First-principles data

Calculations on SnZr2 in P6_3/mmc with DFT (r2SCAN) yield a density of 7.548 g/cm³, a mean distance to the nearest neighbour of 2.944 Å, a lattice constant a of 5.061 Å, a lattice constant c of 5.974 Å and a mean distance from the Zr site to its first shell of neighbours of 3.191 Å. With DFT (r2SCAN), we obtain for ordered LiTe0.5S0.5 in Cm a density of 3.077 g/cm³, a mean distance to the nearest neighbour of 2.465 Å, a mean distance from S to its nearest neighbour of 2.457 Å and a mean distance from Te to its nearest neighbour of 2.488 Å. With DFT (PBEsol), we obtain for SnIn2Cu2Sb in P-4m2 a density of 7.727 g/cm³, a mean distance to the nearest neighbour of 2.750 Å, a lattice constant a of 4.505 Å, a lattice constant c of 6.322 Å and a mean distance from the Cu site to its 8 nearest neighbours of 2.752 Å. With DFT (r2SCAN), we obtain for Pt10GaSn in P-1 a density of 19.05 g/cm³, a mean distance to the nearest neighbour of 2.745 Å, a lattice constant a of 4.793 Å, a lattice constant b of 6.314 Å, a lattice constant c of 6.878 Å and a mean distance from Sn to its 12 nearest neighbours of 2.816 Å. Calculations on Ga3AgCa in I-4m2 with DFT (r2SCAN) yield a density of 5.971 g/cm³, a mean distance to the nearest neighbour of 2.679 Å, a lattice constant a of 4.257 Å, a lattice constant c of 10.96 Å and a mean distance from the Ag site to its 8 nearest neighbours of 2.810 Å. Calculations on Pb2HfGeO8 in Cmm2 with DFT (r2SCAN) yield a density of 8.867 g/cm³, a mean distance to the nearest neighbour of 1.993 Å, a lattice constant a of 6.767 Å, a lattice constant b of 6.774 Å, a lattice constant c of 6.484 Å and a mean distance from the Pb site to its 6 nearest neighbours of 2.174 Å. With DFT (r2SCAN), we obtain for ordered Si0.75Ge0.25O2 in P-4 a density of 2.626 g/cm³, a mean distance to the nearest neighbour of 1.627 Å, a lattice constant a of 4.930 Å, a lattice constant c of 7.412 Å, a mean distance from Si to its 4 nearest neighbours of 1.618 Å and a mean distance from Ge to its 4 nearest neighbours of 1.729 Å. Calculations on ordered WSi0.25Ge1.75 in Imm2 with DFT (r2SCAN) yield a density of 11.85 g/cm³, a mean distance to the nearest neighbour of 2.646 Å, a lattice constant a of 4.682 Å, a lattice constant b of 9.366 Å, a lattice constant c of 8.130 Å and a mean distance from Si to its 10 nearest neighbours of 2.691 Å. With hybrid DFT (HSE06), we obtain for ordered Sr0.25Ba0.75S in P4/mmm a density of 4.122 g/cm³, a mean distance to the nearest neighbour of 3.105 Å, a lattice constant a of 4.475 Å, a lattice constant c of 12.63 Å and a mean distance from the Ba site to its 6 nearest neighbours of 3.172 Å. With DFT (PBEsol), we obtain for ordered CdSnSe0.5Te1.5 in R3m a density of 6.927 g/cm³, a mean distance to the nearest neighbour of 2.994 Å, a lattice constant a of 4.292 Å, a lattice constant c of 41.66 Å and a mean distance from the Cd site to its 6 nearest neighbours of 2.975 Å. With hybrid DFT (HSE06), we obtain for NbGaPb2O6 in I4/m a density of 8.980 g/cm³, a mean distance to the nearest neighbour of 2.121 Å, a lattice constant a of 5.594 Å, a lattice constant c of 7.955 Å and a mean distance from the Pb site to its 12 nearest neighbours of 2.804 Å. With DFT (r2SCAN), we obtain for ordered HgS0.5Se0.5 in Pmn2_1 a density of 7.667 g/cm³, a mean distance to the nearest neighbour of 2.591 Å, a lattice constant a of 4.276 Å, a lattice constant b of 8.570 Å, a lattice constant c of 6.055 Å and a mean distance from the Hg site to its 4 nearest neighbours of 2.623 Å. With DFT (r2SCAN), we obtain for AlCuAu2 in P4/mmm a density of 13.24 g/cm³, a mean distance to the nearest neighbour of 2.704 Å, a lattice constant a of 4.322 Å, a lattice constant c of 3.253 Å and a mean distance from the Au site to its 12 nearest neighbours of 2.822 Å. With DFT (r2SCAN), we obtain for CsRb2LuI6 in R3 a density of 3.855 g/cm³, a mean distance to the nearest neighbour of 3.205 Å, a lattice constant a of 8.985 Å, a lattice constant c of 22.92 Å and a mean distance from the Lu site to its 6 nearest neighbours of 2.996 Å. With DFT (PBEsol), we obtain for Ce3P4 in R-3m a density of 5.717 g/cm³, a mean distance to the nearest neighbour of 2.766 Å, a lattice constant a of 4.542 Å, a lattice constant c of 26.54 Å and a mean distance from the Ce site to its first shell of neighbours of 2.862 Å. With DFT (r2SCAN), we obtain for AuGa in I41/amd a density of 12.90 g/cm³, a mean distance to the nearest neighbour of 2.876 Å, a lattice constant a of 4.068 Å, a lattice constant c of 8.299 Å and a mean distance from the Ga site to its 12 nearest neighbours of 2.896 Å. Experiment gives CsICl2 (R-3m) a density of 3.86 g/cm³. Calculations on CsICl2 in P6_3/mmc with DFT (r2SCAN) yield a density of 2.567 g/cm³, a mean distance to the nearest neighbour of 2.808 Å, a lattice constant a of 5.747 Å, a lattice constant c of 14.96 Å and a mean distance from the Cs site to its 6 nearest neighbours of 3.518 Å. Calculations on HfLi2I6 in P-31m with HSE06+D3 yield a density of 5.007 g/cm³, a mean distance to the nearest neighbour of 2.864 Å, a lattice constant a of 7.208 Å, a lattice constant c of 7.029 Å and a mean distance from the I site to its 3 nearest neighbours of 2.918 Å. Calculations on Al2BaTe2Se2 in Pnc2 with DFT (r2SCAN) yield a density of 4.382 g/cm³, a mean distance to the nearest neighbour of 2.622 Å, a lattice constant a of 6.440 Å, a lattice constant b of 8.472 Å, a lattice constant c of 8.396 Å and a mean distance from the Ba site to its 8 nearest neighbours of 3.550 Å. When LiN3 (C2/m) is measured, the density is 1.8 g/cm³. With DFT (r2SCAN), we obtain for LiN3 in I4/mcm a density of 1.931 g/cm³, a mean distance to the nearest neighbour of 1.504 Å, a lattice constant a of 5.435 Å, a lattice constant c of 5.702 Å and a mean distance from the Li site to its 8 nearest neighbours of 2.508 Å. With r2SCAN+rVV10, we obtain for CoC2N2SeS in Cm a density of 3.111 g/cm³, a mean distance to the nearest neighbour of 1.437 Å, a lattice constant a of 10.65 Å, a lattice constant b of 3.753 Å, a lattice constant c of 6.066 Å and a β of the conventional cell of 102.1 °. Calculations on Pb2CaBr2Cl4 in Cm with r2SCAN+rVV10 yield a density of 4.534 g/cm³, a mean distance to the nearest neighbour of 2.811 Å, a lattice constant a of 17.04 Å, a lattice constant b of 4.250 Å, a lattice constant c of 7.648 Å and a β of the conventional cell of 90.11 °. In the lab, MgS (F-43m) shows a = 5.62 Å (zincblende). In the lab, MgS (cubic, Fm-3m) shows a density of 2.68 g/cm³ (298 K). With DFT (PBEsol), we obtain for zincblende MgS a density of 2.074 g/cm³, a mean distance to the nearest neighbour of 2.447 Å, a lattice constant a of 5.652 Å and a mean distance from the Mg site to its 4 nearest neighbours of 2.447 Å. With DFT (r2SCAN), we obtain for In3Hg2CdSb3Se3 in Cm a density of 6.220 g/cm³, a mean distance to the nearest neighbour of 2.688 Å, a lattice constant a of 7.849 Å, a lattice constant b of 13.60 Å, a lattice constant c of 7.756 Å and a β of the conventional cell of 109.7 °.